First-principles data

At the r2SCAN level, W2V2TaSi10 (I4/mmm) shows a Ta 5d orbital occupancy per atom of 4.4, a centroid of the occupied Ta 5d PDOS (EF = 0) of -2.62 eV, a V 3d orbital occupancy per atom of 4.2, a centroid of the occupied V 3d PDOS (EF = 0) of -1.74 eV, a W 5d orbital occupancy per atom of 5.4 and a centroid of the occupied W 5d PDOS (EF = 0) of -3.09 eV.

At the r2SCAN level, Pt2ZrCaAs2 (P6_3/mmc) shows an As 4p orbital occupancy per atom of 4.0 and a centroid of the occupied As 4p PDOS (EF = 0) of -3.57 eV.

At the r²SCAN+U level, Mn2(CO3)3 (P1) shows a Mn 3d orbital occupancy per atom of 4.9, an occupied Mn 3d band center relative to the valence band maximum of -3.88 eV, a C 2p orbital occupancy per atom of 1.4, an occupied C 2p band center relative to the valence band maximum of -6.79 eV, an O 2p orbital occupancy per atom of 4.8 and an occupied O 2p band center relative to the valence band maximum of -4.14 eV.

At the r²SCAN+U level, Ni2ZnO4 (I4_1/a) shows a Zn 3d orbital occupancy per atom of 9.9, an occupied Zn 3d band center relative to the valence band maximum of -5.37 eV, a Ni 3d orbital occupancy per atom of 8.0, an occupied Ni 3d band center relative to the valence band maximum of -3.77 eV, an O 2p orbital occupancy per atom of 5.1 and an occupied O 2p band center relative to the valence band maximum of -3.96 eV.

At the r2SCAN level, GaPt8Ba3 (R3m) shows a Ba 5p orbital occupancy per atom of 5.9, a centroid of the occupied Ba 5p PDOS (EF = 0) of -13.14 eV, a Pt 5d orbital occupancy per atom of 9.1, a centroid of the occupied Pt 5d PDOS (EF = 0) of -2.93 eV, a Ga 4s orbital occupancy per atom of 1.6 and a centroid of the occupied Ga 4s PDOS (EF = 0) of -5.46 eV.

At the r2SCAN level, GaLa2 (Pnma) shows a La 5d orbital occupancy per atom of 2.2, a centroid of the occupied La 5d PDOS (EF = 0) of -1.49 eV, a La 4f orbital occupancy per atom of 0.1, a centroid of the occupied La 4f PDOS (EF = 0) of -0.93 eV, a Ga 4s orbital occupancy per atom of 1.2 and a centroid of the occupied Ga 4s PDOS (EF = 0) of -5.88 eV.

At the r²SCAN+rVV10 level, Y5AsTe4 (I4/mmm) shows an Y 4d orbital occupancy per atom of 2.2, an As 4s orbital occupancy per atom of 1.5, a centroid of the occupied As 4s PDOS (EF = 0) of -11.35 eV, an As 4p orbital occupancy per atom of 4.0, a centroid of the occupied As 4p PDOS (EF = 0) of -3.30 eV and a Te 5s orbital occupancy per atom of 1.6.

According to r2SCAN, K3LuB2O6 (Pnnm) has a K 3p orbital occupancy per atom of 5.9, an occupied K 3p band center relative to the valence band maximum of -12.34 eV, a Lu 5d orbital occupancy per atom of 1.3, an occupied Lu 5d band center relative to the valence band maximum of -3.28 eV, a Lu 4f orbital occupancy per atom of 14 and an occupied Lu 4f band center relative to the valence band maximum of -2.11 eV.